{"compound": "SiC (silicon carbide)", "space_group": "P63mc", "system": "gallium replacing silicon at the carbon-core 30° Shockley partial basal dislocation, 4H polytype, Burgers vector 1/3⟨1-100⟩, line along ⟨11-20⟩, glide plane (0001), core structure: glide set, with its core atoms paired along the line, one defect per 12.3 Å of line", "method": "HSE06 on r2SCAN geometries", "remark": "the same calculation in r2SCAN missed its lab check in Si", "binding energy to the dislocation (positive if they attract, Fermi level 0.46 eV above the valence band) [eV]": 0.84, "binding energy to the dislocation (positive if they attract, Fermi level 2.39 eV above the valence band) [eV]": 0.43}
{"compound": "Cu (copper)", "space_group": "Fm-3m", "system": "Cu-site S impurity at the edge dislocation (b = 1/2⟨110⟩), Burgers vector 1/2⟨110⟩, line along ⟨112⟩, glide plane (111), one defect per 8.7 Å of line", "method": "GGA-PBEsol", "remark": "the same calculation in r2SCAN missed its lab check", "binding energy to the dislocation (positive if they attract) [eV]": 0.26}
{"compound": "Si", "space_group": "Fd-3m", "system": "B on Si's site at the 30° Shockley partial, Burgers vector 1/6⟨112⟩, line along ⟨110⟩, glide plane (111), core structure: glide set, with its core atoms paired along the line, one defect per 15.4 Å of line", "method": "dielectric-dependent r2SCAN hybrid on r2SCAN geometries", "remark": "the same calculation in r2SCAN missed its lab check", "binding energy to the dislocation (positive if they attract, charge -1) [eV]": 0.26}
{"compound": "GaN (gallium nitride)", "space_group": "P63mc", "system": "Ga-site Sn at a c-type TSD, Burgers vector [0001], line along [0001], lowest core structure found, one defect per 10.4 Å of line", "method": "dielectric-dependent r2SCAN hybrid on r2SCAN geometries", "remark": "the same calculation in r2SCAN missed its lab check in Si", "binding energy to the dislocation (positive if they attract, charge +1) [eV]": 0.50}
{"compound": "Mo (molybdenum)", "space_group": "Im-3m", "system": "Si_Mo at the 1/2⟨111⟩ screw dislocation, Burgers vector 1/2⟨111⟩, line along ⟨111⟩, one defect per 8.1 Å of line", "method": "GGA-PBEsol", "remark": "the same calculation in r2SCAN missed its lab check in other metals", "binding energy to the dislocation (positive if they attract) [eV]": 0.54}
{"compound": "GaAs", "space_group": "F-43m", "system": "Ga vacancy at the As core of the 90° Shockley partial, Burgers vector 1/6⟨112⟩, line along ⟨110⟩, glide plane (111), core structure: glide set, with the double-period reconstruction, one defect per 16.0 Å of line", "method": "HSE06 on r2SCAN geometries", "remark": "the same calculation in r2SCAN missed its lab check in Si; includes the potential of a charged line, which depends on the cell", "binding energy to the dislocation (positive if they attract, Fermi level at mid-gap, charge -3 at the core and -2 in the bulk) [eV]": 1.96, "binding energy to the dislocation (positive if they attract, charge -1) [eV]": 2.15, "binding energy to the dislocation (positive if they attract, charge -3) [eV]": 1.99}
{"compound": "W (tungsten)", "space_group": "Im-3m", "system": "B in an interstitial site at the mixed dislocation with b = (1/2)⟨111⟩ and a 71° angle between line and Burgers vector, Burgers vector 1/2⟨111⟩, line along ⟨111⟩, glide plane (110), one defect per 8.2 Å of line", "method": "GGA-PBEsol", "remark": "the same calculation in r2SCAN missed its lab check", "binding energy to the dislocation (positive if they attract) [eV]": 2.90}